formula; case; theory; remark; result
wurtzite GaN with In on 33.3% of the cation sites; (0001) film at +3% biaxial strain, one quasi-random Ga32In16N48 cell, uniform polarization reversal through the layered hexagonal structure; HSE06 on r2SCAN+rVV10 geometries; not checked against measurements; switching barrier Eb 391.0 meV per formula unit
polar orthorhombic (Pca21) HfO2 with Si on 3.12% of the cation sites and uncompensated vacancies on 1.56% of the O sites; stress-free, one quasi-random Hf31SiO63 cell, uniform polarization reversal with oxygen crossing the cation planes, through Pbcm; r2SCAN+rVV10; not checked against measurements; "switching barrier Eb 172.6 meV per formula unit; relative energy of the reversed state (initial state = 0, dopants not redistributed) 7.6 meV per formula unit; spontaneous polarisation along c, taken as half the switched charge 73.1 μC/cm²"